| formula | space group | method | volume [Å^3/atom] |
|---|---|---|---|
| trigonal Co1 Fe5 Mn2 | P3m1, #156 | SevenNet-l3i5 (machine-learned potential) | 11 |
| rhombohedral Al5 As2 N1 Sb2 | R3m, #160 | MACE-MPA-0 (machine-learned potential) | 23 |
| rhombohedral As1 Au1 Cs5 P1 | R3m, #160 | HSE06 hybrid DFT | 40 |
| cubic Ga1 Pt1 | Pm-3m, #221 | r2SCAN meta-GGA | 15 |
| monoclinic In2 O7 Ti2 | C2/m, #12 | vdW-DF | 15 |
| trigonal Hg1 Mg7 S6 Se2 | P3m1, #156 | r2SCAN meta-GGA | 24 |
| monoclinic C₅H₈NO₃PSe | P2₁/c, #14 | r2SCAN+D3(BJ) | 10 |
| trigonal Ge1 Sn11 | P31m, #157 | r2SCAN meta-GGA | 34 |